Simulation summary

| Formula | Space group | System | Theory | Result |
|---|---|---|---|---|
| MoTe2 | - | sheet, two layers, parallel, Te over Te | rev-vdW-DF2 | electron affinity 4.01 eV |
| KLaTi₂O₆ | Pmm2 | - | SevenNet-0+D3(BJ) (machine-learned potential) | volume 12.0 Å³ per atom |